formula & symmetry & method & static index of refraction (electronic only) & electronic dielectric constant & refractive index at 589 nm & long-wavelength birefringence & birefringence (λ = 589 nm) & direct absorption onset at α = 1 μm⁻¹ [eV] \\
\hline
KFeHfS3 & P21/m & r2SCAN shifted to the HSE06 gap & 2.63 & 6.91 & 3.03 & 0.520 & 1.047 & 1.69 \\